Simulation summary

| Crystal | Symmetry | System | Theory | Result |
|---|---|---|---|---|
| Na5InS4 | P2_1/m | - | r2SCAN meta-GGA | m_e*[010] 0.30 m_0; electron effective mass m_e* at 24° to [10−1] 0.32 m_0; electron effective mass m_e* at 15° to [101] 0.35 m_0 |
| CaRh2Sn4 | Pnma | - | r2SCAN meta-GGA | ω_p 3.61 eV; rms band velocity at the Fermi level 6.07 ×10⁵ m/s; ρ_0 × λ 24.2 ×10⁻¹⁶ Ω m²; smallest intraband plasma frequency 2.14 eV; maximum plasma frequency 5.43 eV; resistivity–mean free path product along the best axis 11.2 ×10⁻¹⁶ Ω m² |
| Cu5AgZn6 | Cmmm | - | r2SCAN meta-GGA | volume-normalized absorption cross section of a small nanosphere in water (400–700 nm) 23 μm²/μm³; volume-normalized absorption cross section of a small nanosphere in water (700–1350 nm) 0.49 μm²/μm³ |
| Sr5Mo2P7 | P-1 | - | HSE06 hybrid DFT | calculated direct band gap 1.05 eV; calculated band gap including spin-orbit coupling 1.01 eV |
| Cs6Bi4O9 | P-1 | - | r2SCAN+SOC | valence-band spin-splitting energy 0.00 meV; spin-splitting coefficient α_VB 0.00 eV Å; spin-orbit-induced spin splitting in the conduction band 0.00 meV; conduction-band spin-splitting coefficient α 0.00 eV Å |
| barium zirconium selenide | Pnma | - | r2SCAN+rVV10 | E_form -1.9 eV atom⁻¹ |
| Na3BeAlSi2O8 | P2_12_12 | - | r2SCAN meta-GGA | average atomic basin volume of sodium from Bader analysis 8.5 Å^3; average atomic basin volume of beryllium from Bader analysis 1.4 Å^3; average atomic basin volume of aluminum from Bader analysis 3.5 Å^3; average atomic basin volume of silicon from Bader analysis 2.8 Å^3; average atomic basin volume of oxygen from Bader analysis 17.7 Å^3 |
| SrMg2IrGa | P4/mmm | 193Ir nuclear gamma resonance (NGR) spectrum | r2SCAN meta-GGA | Ir isomer shift relative to Ir metal 0.78 mm/s |
| DySCl | P21/c | - | r2SCAN meta-GGA | energy separation ΔE to the next valence band 0.00 eV |
| Pd6Ag5Al | Cmmm | - | r2SCAN meta-GGA | E_form -0.2 eV atom⁻¹ |
| U2CoC2H | Immm | - | r2SCAN meta-GGA | centre of gravity of the occupied C 2p states with respect to the Fermi energy -2.66 eV; H 1s electron count per atom (filled states) 1.0; centre of gravity of the occupied H 1s states with respect to the Fermi energy -6.43 eV |
| ErPt2Sn | P63/mmc | - | r2SCAN meta-GGA | ε_1 at 633 nm -4.0; ε_2 at 633 nm 12 |
| MgBeGeO4 | I-4 | - | r2SCAN meta-GGA | effective mass of electrons 0.43 m_0 |
| Y2RhSn2 | C2/m | - | r2SCAN meta-GGA | volume-normalized absorption cross section of a small nanosphere in water (400–700 nm) 16 μm²/μm³; volume-normalized absorption cross section of a small nanosphere in water (700–1350 nm) 6.5 μm²/μm³ |
| Fr2K5O2Cl3 | I4/mmm | - | r2SCAN+rVV10 | E_form -1.7 eV atom⁻¹ |
| Mg2Ir5B2P | P4/mbm | 193Ir Mössbauer spectrum | r2SCAN meta-GGA | average Mössbauer isomer shift (IS) referenced to iridium metal -0.54 mm/s |